Simulation summary

[HSE06 on r2SCAN geometries] amorphous oxide of Ga and Zn in the atomic ratio 2:1, Zn atom (neighbours O at 1.93, 1.94, 2.21 and 2.34 Å; H at 1.75 Å; nearest metal Ga at 2.85 Å; 1.75 Å from the defect) at an O vacancy holding two H (charge +1; as H2; the missing O was bonded to 2 Ga and 2 Zn; nearest metals Ga at 2.2 Å, Ga at 2.3 Å, Zn at 2.3 Å, Zn at 2.4 Å and Zn at 3.4 Å) (remark: a learned potential made the glass; this form is never the stable one in HSE06): l = 0 component of the spin population in the atom's PAW augmentation sphere = 0.040 electrons, np↑ − np↓ within the atomic PAW sphere = 0.032 electrons, d spin density integrated over the atom's PAW sphere = 0.015 electrons
[LAK on r2SCAN geometries] amorphous In-Ga-Zn-O (In:Ga:Zn = 1:3:6), In atom (neighbours O at 2.04, 2.08, 2.17, 2.20 and 2.25 Å; nearest metal Ga at 3.11 Å; 2.75 Å from the defect) at an O vacancy holding one H (charge 0; as H on metal; the missing O was bonded to 1 In, 2 Ga and 1 Zn; nearest metals Zn at 1.7 Å, Ga at 1.9 Å, Ga at 2.3 Å, In at 2.7 Å and Ga at 3.2 Å) (remark: a learned potential made the glass; it may ionize in a larger cell; this form is never the stable one in HSE06): l = 0 component of the spin population in the atom's PAW augmentation sphere = 0.006 electrons, np↑ − np↓ within the atomic PAW sphere = 0.000 electrons, d spin density integrated over the atom's PAW sphere = 0.000 electrons
[DFT (r2SCAN)] amorphous In-Ga-Zn-O (In:Ga:Zn = 2:1:2), O atom (neighbours In at 2.08 Å (which has 4 O), Ga at 2.10 Å (4 O), Ga at 2.15 Å (5 O), In at 2.24 Å (6 O); 2.33 Å from the defect) at an O vacancy with one H 3.6 Å away (charge 0; as H on metal; the missing O was bonded to 1 In, 1 Ga and 1 Zn; the metals nearest to the vacant site are In at 1.9 Å, In at 2.0 Å, In at 2.1 Å, In at 3.3 Å and In at 3.8 Å) (remark: a learned potential made the glass; this form is never the stable one in HSE06): l = 0 component of the spin population in the atom's PAW augmentation sphere = 0.003 electrons, np↑ − np↓ within the atomic PAW sphere = 0.064 electrons
[DFT (r2SCAN)] amorphous In-Ga-Zn-O (In:Ga:Zn = 2:3:1), In atom (neighbours O at 2.09, 2.14, 2.15, 2.18, 2.41 and 2.48 Å; nearest metal Ga at 3.06 Å; 5.03 Å from the defect) at an O vacancy holding one H (charge 0; as H on metal; the missing O was bonded to 1 In, 1 Ga and 1 Zn; nearest metals Ga at 1.9 Å, Zn at 2.0 Å, In at 2.1 Å, In at 3.2 Å and In at 3.2 Å) (remark: a learned potential made the glass; it may ionize in a larger cell; this form is never the stable one in HSE06): l = 0 component of the spin population in the atom's PAW augmentation sphere = 0.003 electrons, np↑ − np↓ within the atomic PAW sphere = 0.000 electrons, d spin density integrated over the atom's PAW sphere = 0.000 electrons